Relaxed structures from a DFT study of these cases:
- HfCl4 adsorbed on a full inhibitor layer of ethanol (bound by EtOH → C2H5O* + ½ H2; 5.7 per nm²) on bare Ru(0001)
- the reaction [C2H5O]* + HfCl4 → Cl* + [C2H5O]HfCl3 at a full inhibitor layer of ethanol (bound by EtOH → C2H5O* + ½ H2; 5.7 per nm²) on bare Ru(0001)
- the reaction HfCl4 → HfCl4* (between the inhibitors) at a full inhibitor layer of ethanol (bound by EtOH → C2H5O* + ½ H2; 5.7 per nm²) on bare Ru(0001)
- the reaction HfCl4 → HfCl3* + Cl* at a full inhibitor layer of ethanol (bound by EtOH → C2H5O* + ½ H2; 5.7 per nm²) on bare Ru(0001)
- HfCl4 adsorbed on a full inhibitor layer of ethanol (bound by EtOH → C2H5O* + ½ H2; 5.7 per nm²), less one molecule per cell, on bare Ru(0001)
- the reaction [C2H5O]* + HfCl4 → Cl* + [C2H5O]HfCl3* at a full inhibitor layer of ethanol (bound by EtOH → C2H5O* + ½ H2; 5.7 per nm²), less one molecule per cell, on bare Ru(0001)
- the reaction HfCl4 → HfCl3* + Cl* at a full inhibitor layer of ethanol (bound by EtOH → C2H5O* + ½ H2; 5.7 per nm²), less one molecule per cell, on bare Ru(0001)

They can include metastable forms and reference structures, such as a clean host or a free molecule. Learned potentials proposed many of the starting structures, and made any amorphous part.

A slab (C18Cl4H45HfO9Ru100), relaxed in r2SCAN+rVV10 with the first 50 atoms held:
177
Lattice="13.485 0 0 -6.7425 11.6784 0 0 0 30" pbc="T T F"
Ru 0 1.557 6
Ru 2.697 1.557 6
Ru 5.394 1.557 6
Ru 8.091 1.557 6
Ru 10.788 1.557 6
Ru -1.349 3.893 6
Ru 1.348 3.893 6
Ru 4.045 3.893 6
Ru 6.742 3.893 6
Ru 9.439 3.893 6
Ru -2.697 6.229 6
Ru 0 6.229 6
Ru 2.697 6.229 6
Ru 5.394 6.229 6
Ru 8.091 6.229 6
Ru -4.046 8.564 6
Ru -1.349 8.564 6
Ru 1.348 8.564 6
Ru 4.045 8.564 6
Ru 6.742 8.564 6
Ru -5.394 10.9 6
Ru -2.697 10.9 6
Ru 0 10.9 6
Ru 2.697 10.9 6
Ru 5.394 10.9 6
Ru 1.348 0.779 8.126
Ru 4.045 0.779 8.126
Ru 6.742 0.779 8.126
Ru 9.439 0.779 8.126
Ru 12.136 0.779 8.126
Ru 0 3.114 8.126
Ru 2.697 3.114 8.126
Ru 5.394 3.114 8.126
Ru 8.091 3.114 8.126
Ru 10.788 3.114 8.126
Ru -1.349 5.45 8.126
Ru 1.348 5.45 8.126
Ru 4.045 5.45 8.126
Ru 6.742 5.45 8.126
Ru 9.439 5.45 8.126
Ru -2.697 7.786 8.126
Ru 0 7.786 8.126
Ru 2.697 7.786 8.126
Ru 5.394 7.786 8.126
Ru 8.091 7.786 8.126
Ru -4.046 10.121 8.126
Ru -1.349 10.121 8.126
Ru 1.348 10.121 8.126
Ru 4.045 10.121 8.126
Ru 6.742 10.121 8.126
Ru 0.017 1.548 10.247
Ru 2.679 1.547 10.245
Ru -1.351 3.907 10.247
Ru 4.054 3.903 10.243
Ru 0.005 6.226 10.223
Ru 8.105 6.239 10.244
Ru -4.052 8.55 10.242
Ru -1.334 8.566 10.248
Ru 6.744 8.56 10.22
Ru -0.009 10.898 10.247
Ru 2.71 10.892 10.243
Ru 10.777 1.549 10.251
Ru 5.401 1.555 10.252
Ru 8.09 1.571 10.258
Ru 1.354 3.898 10.277
Ru 6.743 3.877 10.253
Ru 9.44 3.888 10.251
Ru -2.691 6.217 10.274
Ru 2.7 6.217 10.272
Ru 5.387 6.221 10.274
Ru 1.344 8.565 10.269
Ru 4.049 8.57 10.266
Ru -5.398 10.915 10.283
Ru -2.692 10.907 10.251
Ru 5.388 10.895 10.283
Ru 4.049 0.82 12.295
Ru 6.777 0.754 12.307
Ru 9.395 0.764 12.307
Ru 12.124 0.814 12.293
Ru -0.032 3.093 12.285
Ru 2.75 3.113 12.293
Ru 5.356 3.097 12.31
Ru 10.836 3.088 12.302
Ru 8.107 3.161 12.325
Ru 6.761 5.418 12.293
Ru 9.421 5.424 12.298
Ru -1.323 5.472 12.314
Ru 1.344 5.456 12.326
Ru 4.039 5.468 12.303
Ru -2.723 7.814 12.286
Ru 0.012 7.754 12.307
Ru 2.728 7.767 12.306
Ru 5.408 7.767 12.303
Ru 8.05 7.796 12.301
Ru -4.001 10.105 12.285
Ru -1.386 10.081 12.315
Ru 1.309 10.148 12.285
Ru 6.738 10.076 12.296
Ru 1.343 0.76 12.384
Ru 4.012 10.107 12.376
O -1.337 2.38 13.847
O 6.713 8.495 13.85
O 8.062 0.002 13.864
O 4.028 2.372 13.871
O 8.246 4.653 13.913
O 0.002 6.265 13.857
O -2.692 9.306 13.861
O 1.383 0.843 14.368
H 3.156 7.993 14.41
O 3.9 9.942 14.389
H 1.955 9.283 14.665
H 4.041 4.743 14.933
C 3.004 9.019 14.894
H -5.272 10.539 14.915
H 6.594 11.23 14.893
H -3.165 5.999 15.02
C -5.84 11.458 15.146
H 6.645 6.225 15.193
C 7.943 0 15.282
H 6.374 1.457 15.258
C -1.336 2.478 15.266
C 3.861 2.631 15.264
H 9.389 3.738 15.348
C 8.713 4.596 15.258
C 0.05 6.334 15.285
H 5.027 6.909 15.293
C 6.6 8.374 15.269
C -2.622 9.369 15.28
H -1.482 11.175 15.293
H -3.225 11.424 15.329
H 10.161 1.713 15.467
H 7.976 2.135 15.52
H 2.791 2.577 15.486
H -1.59 3.514 15.529
H 5.54 3.974 15.477
H 0.904 4.37 15.469
H 2.083 5.688 15.483
H 8.805 6.736 15.538
H 11.408 0.474 15.569
H -0.315 2.273 15.598
C 4.455 3.976 15.601
H 0.283 7.37 15.563
H -1.795 8.725 15.607
H 5.941 9.178 15.609
H 0.58 10.82 15.567
C 9.441 5.859 15.658
H -0.949 6.095 15.667
C 6.053 7.02 15.65
H 7.597 8.534 15.698
H -3.556 8.958 15.684
C -2.416 10.799 15.713
H 2.2 11.525 15.697
C 7.329 1.292 15.762
H 4.359 1.833 15.825
C 1.092 5.386 15.827
C 11.16 1.501 15.853
H 7.85 4.418 15.91
C 3.139 8.837 16.4
C 1.022 0.076 16.633
H 4.202 4.276 16.624
H 9.759 5.794 16.704
H 6.067 6.892 16.737
H 4.134 8.496 16.68
H 7.165 1.272 16.843
H 2.41 8.104 16.758
H -2.379 10.883 16.802
H 2.052 0.317 16.897
H 0.391 0.916 16.928
H 11.139 1.577 16.944
H 1.083 5.387 16.921
H 2.949 9.788 16.903
H -6.032 10.882 17.215
Cl 6.907 3.966 18.556
Cl 3.583 2.121 18.783
Cl 3.69 5.934 18.934
Hf 4.784 3.97 19.453
Cl 4.993 3.865 21.739
